Computed values

compound  case  method  result
the third transition state in the aqueous cleavage of the Si-N bond of Si(OH)3-NH2 (a cluster model of silicon nitride) by water  6 further explicit waters, in pure water, associative path; at this point: 2 H transfers  B3LYP-D4/C-PCM  length of the Si–N bond to the leaving group 1.948 Å; imaginary frequency (absolute value) 777 cm⁻¹
third transition state in the aqueous cleavage of the Si-N bond of Si(NH2)3-NH2 (a cluster model of silicon nitride) by acid hydrolysis with H3O⁺  3 further explicit waters, etchant at 1 mol/L, associative path; at this point: Si-N breaks  B3LYP-D4/C-PCM  length of the Si–N bond to the leaving group 3.105 Å; imaginary frequency (absolute value) 82 cm⁻¹
the first transition state in the aqueous cleavage of the Si-N bond of Si(NH2)3-NHSiH3 (a cluster model of silicon nitride) by H2PO4⁻  3 further explicit waters, etchant at 1 mol/L, associative path; at this point: Si-O forms  B3LYP-D4/C-PCM  length of the Si–N bond to the leaving group 1.712 Å; imaginary frequency (absolute value) 94 cm⁻¹; Si-O distance (forming bond) 2.275 Å; angle θ between the incipient bond and the bond to the leaving group (LG) 78 °
the third intermediate in the aqueous cleavage of the Si-N bond of Si(OSiH3)(NH2)2-NHSiH3 (a cluster model of silicon oxynitride) by H3PO4  3 further explicit waters, etchant at 1 mol/L, associative path; at this point: adduct  B3LYP-D4/C-PCM  length of the Si–N bond to the leaving group 1.759 Å
gaseous Si(NEtMe)(OMe)3  -  PBE0-D3(BJ)  Si-N bond length (central atom to ligand) 1.699 Å; Si-O bond length (central atom to ligand) 1.637 Å; intrinsic atomic orbital (IAO) charge of the central Si atom 1.74 e; net atomic charge of the central silicon atom by Bader partitioning 3.24 e
sixth transition state in the aqueous cleavage of the Si-N bond of Si(NH2)2F-NHSiH3 (a cluster model of silicon nitride) by acetic acid  3 further explicit waters, etchant at 1 mol/L, associative path; at this point: H transfer  B3LYP-D4/C-PCM  length of the Si–N bond to the leaving group 1.962 Å; imaginary frequency (absolute value) 994 cm⁻¹
third intermediate in the aqueous cleavage of the Si-N bond of Si(NH2)3-N(CH3)SiH3 (a cluster model of SiCN) by water  3 further explicit waters, in pure water, associative path; at this point: adduct  B3LYP-D4/C-PCM  length of the Si–N bond to the leaving group 1.973 Å; Si-O bond length (entering group) 1.799 Å; angle between the newly formed bond and the leaving-group bond 86 °
first intermediate in the aqueous cleavage of the Si-N bond of Si(NH2)2-NH in the ring Si(NH2)2NH(SiH2NH)2 (a cluster model of silicon nitride) by water (helped by H3PO4)  3 further explicit waters, etchant at 1 mol/L, associative path; at this point: adduct  B3LYP-D4/C-PCM  length of the Si–N bond to the leaving group 1.722 Å; Si-O bond length (entering group) 1.988 Å; angle between the newly formed bond and the leaving-group bond 89 °
the first transition state in the aqueous cleavage of the Si-N bond of Si(OH)3-NH2 (a cluster model of silicon nitride) by water  4 further explicit waters, in pure water, associative path; at this point: Si-O forms and H transfer  B3LYP-D4/C-PCM  length of the Si–N bond to the leaving group 1.941 Å; imaginary frequency (absolute value) 779 cm⁻¹; Si-O distance (forming bond) 1.999 Å; angle θ between the incipient bond and the bond to the leaving group (LG) 172 °
third activated complex formed as water breaks the Si–N bond of SiF3-NHSiH3 (a cluster mimicking silicon nitride) with the help of H2SO4 in an aqueous medium  3 further explicit waters, etchant at 1 mol/L, its parts already together, associative path; at this point: Si-O forms  B3LYP-D4/C-PCM  length of the Si–N bond to the leaving group 1.912 Å; imaginary frequency (absolute value) 56 cm⁻¹; Si-O distance (forming bond) 3.060 Å; angle θ between the incipient bond and the bond to the leaving group (LG) 87 °
the third transition state in the aqueous cleavage of the Si-N bond of Si(NH2)(OH)2-NH2 (a cluster model of silicon nitride) by water (helped by H3PO4)  3 further explicit waters, etchant at 1 mol/L, associative path; at this point: 2 H transfers  B3LYP-D4/C-PCM  length of the Si–N bond to the leaving group 2.051 Å; imaginary frequency (absolute value) 348 cm⁻¹
the third intermediate in the aqueous cleavage of the Si-N bond of Si(NH2)3-NHSi(OH)3 (a cluster model of silicon nitride) by HF with H3O⁺  3 further explicit waters, etchant at 1 mol/L, its parts already together, associative path; at this point: adduct  B3LYP-D4/C-PCM  length of the Si–N bond to the leaving group 1.761 Å